Calculated properties

| crystal | symmetry | case | functional | remark | result |
|---|---|---|---|---|---|
| AlN(0001) with NH2 (θ = 3/4) and NH3 (θ = 1/4) coadsorbed on separate top-layer Al atoms | - | surface Al atom (bonded to 3 N, and to O of the adsorbate; 1.9 Å below the adsorbate-free surface's top heavy atom) beside reacted CO2 (turned into CH2NO2 (with NH2 from the slab, on Al)), adsorbate coverage of 1.00 per nm² | r2SCAN+rVV10 | the slab has an unscreened polarization field; other products may be lower | bonded Al–N distance 1.88 Å; bond length between surface Al and adsorbate O 1.77 Å |
| zinc blende ZnSe | #216 | Al–N complex (AlZn–NSe), charge state 0, C_3v symmetry | RPBE at r2SCAN's lattice | - | d(Al–N) at the defect (64-atom host supercell, 1 k-point) 1.862 Å |